Compound  System  Method  Remark  Result
a-In–Ga–Zn–O with cation ratio In:Ga:Zn = 10:1:1  O atom (bonded to 2 In and 1 Zn; 2.89 Å from the defect) at an O vacancy with one H 2.6 Å away (charge -1; as H on metal; the missing O was bonded to 3 In; the metals nearest to the vacant site are In at 1.9 Å, In at 2.2 Å, In at 2.3 Å, In at 2.9 Å and Zn at 3.2 Å)  LAK on r2SCAN geometries  such values missed their lab check; a learned potential made the glass; it may ionize in a larger cell; metals trap two of the electrons, and in HSE06 such forms are almost never as stable as charge +1  quadrupole coupling C_Q of ¹⁷O 4.47 MHz
amorphous Ga-Zn oxide (Ga:Zn = 1:1)  O atom (bonded to 2 Ga and 1 Zn at 1.83 to 2.01 Å), defect-free, quenched sample 7  r2SCAN with semicore states  such values missed their lab check; a learned potential made the glass  quadrupole coupling C_Q of ¹⁷O 4.96 MHz
amorphous In-Ga oxide (In:Ga = 1:2)  O atom (bonded to 1 In and 2 Ga; 2.69 Å from the defect) (the lower in coupling of 2 such) at an O vacancy holding one H (charge +1; as H on metal; the missing O was bonded to 3 Ga; nearest metals Ga at 1.9 Å, Ga at 2.3 Å, Ga at 2.7 Å, Ga at 2.9 Å and Ga at 2.9 Å)  LAK on r2SCAN geometries  such values missed their lab check; a learned potential made the glass  quadrupole coupling C_Q of ¹⁷O 3.09 MHz
amorphous indium zinc oxide with an atomic In:Zn ratio of 1:3  O atom (bonded to 4 Zn; 3.46 Å from the defect) at interstitial H (charge -1; as a hydroxyl; nearest metals In at 2.5 Å, Zn at 2.5 Å, Zn at 2.6 Å, Zn at 2.6 Å and Zn at 2.7 Å)  HSE06 on r2SCAN geometries  such values missed their lab check; a learned potential made the glass; it may ionize in a larger cell; metals trap two of the electrons, and in HSE06 such forms are almost never as stable as charge +1; includes a lasting rearrangement of the glass  quadrupole coupling C_Q of ¹⁷O -1.82 MHz
a-In–Ga–Zn–O with cation ratio In:Ga:Zn = 3:2:1  O atom (bonded to 4 In at 2.15 to 2.56 Å), quenched sample no. 3, free of defects  LAK on r2SCAN geometries  such values missed their lab check; a learned potential made the glass  quadrupole coupling C_Q of ¹⁷O 3.42 MHz
a-In–Ga–Zn–O with cation ratio In:Ga:Zn = 1:3:6  O atom (bonded to 1 In, 1 Ga and 2 Zn; 2.36 Å from the defect) at interstitial H (charge -1; as H on metal; nearest metals Zn at 1.6 Å, Zn at 1.9 Å, Zn at 2.7 Å, Ga at 2.9 Å and Zn at 3.3 Å)  LAK on r2SCAN geometries  such values missed their lab check; a learned potential made the glass; usually not the lowest form at this charge; includes a lasting rearrangement of the glass  quadrupole coupling C_Q of ¹⁷O 3.90 MHz
amorphous indium zinc oxide with an atomic In:Zn ratio of 1:2  O atom (bonded to 1 In and 3 Zn; 3.68 Å from the defect) at interstitial H (charge -1; as a hydroxyl; nearest metals Zn at 2.2 Å, Zn at 2.4 Å, Zn at 2.5 Å, In at 2.7 Å and In at 2.7 Å)  LAK on r2SCAN geometries  such values missed their lab check; a learned potential made the glass; metals trap two of the electrons, and in HSE06 such forms are almost never as stable as charge +1; includes a lasting rearrangement of the glass  quadrupole coupling C_Q of ¹⁷O -3.35 MHz
amorphous Ga2O3  O atom (bonded to 3 Ga at 1.81 to 1.93 Å), defect-free, quenched sample 8  r2SCAN with semicore states  such values missed their lab check; a learned potential made the glass  quadrupole coupling C_Q of ¹⁷O 5.18 MHz
amorphous indium gallium oxide with an atomic In:Ga ratio of 2:1  O atom (bonded to 3 In; to 2 In and 1 Ga without the defect; 3.33 Å from the defect) at an O vacancy holding two H (charge 0; as two H on metals; the missing O was bonded to 2 In and 2 Ga; nearest metals In at 1.9 Å, Ga at 2.1 Å, In at 2.1 Å, Ga at 2.9 Å and Ga at 3.4 Å)  LAK on r2SCAN geometries  such values missed their lab check; a learned potential made the glass; includes a lasting rearrangement of the glass  quadrupole coupling C_Q of ¹⁷O -2.55 MHz
a-In–Ga–Zn–O with cation ratio In:Ga:Zn = 2:1:3  O atom (bonded to 1 In, 2 Ga and 1 Zn; 3.34 Å from the defect) at two interstitial H from a split H2 (charge 0; as one H on metal and a hydroxyl; the metals nearest to either H are Zn at 1.7 Å, Zn at 1.8 Å, Zn at 2.2 Å, In at 2.6 Å and In at 2.8 Å)  r²SCAN  such values missed their lab check; a learned potential made the glass  quadrupole coupling C_Q of ¹⁷O 3.49 MHz; field-gradient asymmetry η 0.70
amorphous Ga-Zn oxide (Ga:Zn = 2:1)  O atom (bonded to 1 Ga and 2 Zn; 3.33 Å from the defect) at interstitial H (charge -1; as a hydroxyl; nearest metals Ga at 2.4 Å, Zn at 2.5 Å, Ga at 2.7 Å, Zn at 2.8 Å and Ga at 2.9 Å)  r²SCAN  such values missed their lab check; a learned potential made the glass; metals trap two of the electrons; includes a lasting rearrangement of the glass  quadrupole coupling C_Q of ¹⁷O 4.39 MHz; field-gradient asymmetry η 0.75
amorphous indium gallium oxide with an atomic In:Ga ratio of 1:5  O atom (bonded to 1 In and 2 Ga; 3.68 Å from the defect) at an O vacancy holding two H (charge +2; as one H on metal and a hydroxyl; the missing O was bonded to 3 Ga; nearest metals Ga at 1.8 Å, Ga at 2.1 Å, Ga at 2.1 Å, Ga at 3.1 Å and Ga at 3.6 Å)  HSE06 on r2SCAN geometries  such values missed their lab check; a learned potential made the glass  quadrupole coupling C_Q of ¹⁷O 5.72 MHz
a-In–Ga–Zn–O with cation ratio In:Ga:Zn = 1:1:4  O atom (bonded to 1 In and 3 Zn at 1.89 to 2.23 Å), quenched sample no. 6, free of defects  r2SCAN with semicore states  such values missed their lab check; a learned potential made the glass  quadrupole coupling C_Q of ¹⁷O -2.21 MHz
a-In–Ga–Zn–O with cation ratio In:Ga:Zn = 1:3:2  O atom (neighbours Ga at 1.93 Å (which has 4 O), Ga at 1.93 Å (4 O), Zn at 1.99 Å (4 O), Zn at 2.16 Å (4 O); 1.76 Å from the defect) at an O vacancy (charge +2; the missing O was bonded to 1 In, 1 Ga and 2 Zn; nearest metals Ga at 2.0 Å, Zn at 2.1 Å, Zn at 2.5 Å, In at 2.7 Å and Ga at 3.5 Å)  HSE06 on r2SCAN geometries  such values missed their lab check; a learned potential made the glass; includes a lasting rearrangement of the glass  quadrupole coupling C_Q of ¹⁷O -3.73 MHz; field-gradient asymmetry η 0.83
a-In–Ga–Zn–O with cation ratio In:Ga:Zn = 1:2:1  O atom (bonded to 2 Ga and 2 Zn; 3.98 Å from the defect) at interstitial H (charge -1; as a hydroxyl; nearest metals Zn at 2.3 Å, Zn at 2.4 Å, Zn at 2.6 Å, Ga at 2.8 Å and Ga at 3.5 Å)  HSE06 on r2SCAN geometries  such values missed their lab check; a learned potential made the glass; metals trap two of the electrons, and in HSE06 such forms are almost never as stable as charge +1; includes a lasting rearrangement of the glass  quadrupole coupling C_Q of ¹⁷O 5.10 MHz
amorphous In-Ga-Zn oxide (In:Ga:Zn = 5:1:6)  O atom (bonded to 2 In, 1 Ga and 1 Zn; 3.11 Å from the defect) at an O vacancy holding one H (charge -1; as H on metal; the missing O was bonded to 4 In; nearest metals In at 1.5 Å, In at 2.1 Å, In at 2.2 Å, In at 2.5 Å and Zn at 3.7 Å)  HSE06 on r2SCAN geometries  such values missed their lab check; a learned potential made the glass; it may ionize in a larger cell; metals trap two of the electrons, and in HSE06 such forms are almost never as stable as charge +1  quadrupole coupling C_Q of ¹⁷O 2.57 MHz